NaZr2(AsO4)3 (space group R-3c), at 300 K
functional: r²SCAN
percent 4-phonon contribution to τ⁻¹ of heat-carrying phonons: 19
off-diagonal contribution to lattice thermal conductivity in percent: 34

Li2VO2(PO4) (space group Pna21), at 300 K
functional: r²SCAN
percent 4-phonon contribution to τ⁻¹ of heat-carrying phonons: 7

Rb4CuSi2O7 (space group P-1, no. 2), evaluated at temperature T = 300 K
functional: r²SCAN
percent 4-phonon contribution to τ⁻¹ of heat-carrying phonons: 15
off-diagonal contribution to lattice thermal conductivity in percent: 18

ZnH2Se2O8 (space group P2_1/c, no. 14), evaluated at temperature T = 300 K
functional: r²SCAN
percent 4-phonon contribution to τ⁻¹ of heat-carrying phonons: 12
off-diagonal contribution to lattice thermal conductivity in percent: 21

KBeP3O9 (space group P212121), at 300 K
functional: r²SCAN
percent 4-phonon contribution to τ⁻¹ of heat-carrying phonons: 13
off-diagonal contribution to lattice thermal conductivity in percent: 33

LaTa3O9 (space group Pnma, no. 62), evaluated at temperature T = 300 K
functional: r²SCAN
percent 4-phonon contribution to τ⁻¹ of heat-carrying phonons: 7
off-diagonal contribution to lattice thermal conductivity in percent: 33

KIn(CO3)2 (space group R-3, no. 148), evaluated at temperature T = 300 K
functional: r²SCAN
percent 4-phonon contribution to τ⁻¹ of heat-carrying phonons: 9
off-diagonal contribution to lattice thermal conductivity in percent: 7

MnV4O12 (space group C2, no. 5), evaluated at temperature T = 300 K
functional: r2SCAN+U
percent 4-phonon contribution to τ⁻¹ of heat-carrying phonons: 11
off-diagonal contribution to lattice thermal conductivity in percent: 27

TlNdMo2O8 (space group P4/nnc), at 300 K
functional: r²SCAN
percent 4-phonon contribution to τ⁻¹ of heat-carrying phonons: 15

Cu(HSeO3)2 (space group P2_1/c, no. 14), evaluated at temperature T = 300 K
functional: r2SCAN+rVV10
percent 4-phonon contribution to τ⁻¹ of heat-carrying phonons: 13
off-diagonal contribution to lattice thermal conductivity in percent: 13

Fe2(HPO3)3 (space group P63/m), at 300 K
functional: r2SCAN+U
percent 4-phonon contribution to τ⁻¹ of heat-carrying phonons: 9
off-diagonal contribution to lattice thermal conductivity in percent: 7

GeSi2O6 (space group C2/c, no. 15), evaluated at temperature T = 300 K
functional: r²SCAN
percent 4-phonon contribution to τ⁻¹ of heat-carrying phonons: 7
off-diagonal contribution to lattice thermal conductivity in percent: 7

Na2CN2 (space group C2/m), at 300 K
functional: r²SCAN
percent 4-phonon contribution to τ⁻¹ of heat-carrying phonons: 21
off-diagonal contribution to lattice thermal conductivity in percent: 4

BaCoN3 (space group C2/m), at 300 K
functional: r²SCAN
percent 4-phonon contribution to τ⁻¹ of heat-carrying phonons: 10
off-diagonal contribution to lattice thermal conductivity in percent: 7

CsMn(CN)3 (space group Fm-3m), at 600 K
functional: r²SCAN
percent 4-phonon contribution to τ⁻¹ of heat-carrying phonons: 34
off-diagonal contribution to lattice thermal conductivity in percent: 22

Ba3SrZn2W2O12 (space group R3m, no. 160), evaluated at temperature T = 300 K
functional: r²SCAN
percent 4-phonon contribution to τ⁻¹ of heat-carrying phonons: 27
off-diagonal contribution to lattice thermal conductivity in percent: 32

LiCa4B3N6 (space group Im-3m, no. 229), evaluated at temperature T = 600 K
functional: r²SCAN
percent 4-phonon contribution to τ⁻¹ of heat-carrying phonons: 17
off-diagonal contribution to lattice thermal conductivity in percent: 22

KAlP4O12 (space group C2/m, no. 12), evaluated at temperature T = 600 K
functional: r²SCAN
percent 4-phonon contribution to τ⁻¹ of heat-carrying phonons: 17
off-diagonal contribution to lattice thermal conductivity in percent: 47

Y3VO5(OH)3 (space group P2_1/m, no. 11), evaluated at temperature T = 300 K
functional: r2SCAN+U
percent 4-phonon contribution to τ⁻¹ of heat-carrying phonons: 7
off-diagonal contribution to lattice thermal conductivity in percent: 13

Pd(NO3)2 (space group P2_1/c, no. 14), evaluated at temperature T = 300 K
functional: r2SCAN+rVV10
percent 4-phonon contribution to τ⁻¹ of heat-carrying phonons: 9
off-diagonal contribution to lattice thermal conductivity in percent: 6

berlinite-type GaPO4, evaluated at temperature T = 600 K
functional: r²SCAN
percent 4-phonon contribution to τ⁻¹ of heat-carrying phonons: 10
off-diagonal contribution to lattice thermal conductivity in percent: 18

Cs3B6H12S4Br (space group P6_3mc, no. 186), evaluated at temperature T = 300 K
functional: r²SCAN
percent 4-phonon contribution to τ⁻¹ of heat-carrying phonons: 11
off-diagonal contribution to lattice thermal conductivity in percent: 24